DFT results

ωB97M-V/SMD//B3LYP-D4 run on the second transition state in the aqueous cleavage of the Ti-O bond of Ti(OH)3-OTi(OH)3 (a cluster model of TiO2) by HF2⁻, 3 further explicit waters, etchant at 1 mol/L, a path on which the metal first binds the new group; at this point: Ti-F forms finished: Ti–O(leaving group) Wiberg bond index = 0.59, IAO partial charge of the central Ti = 1.40 e, Ti-F Wiberg bond order (forming bond) = 0.15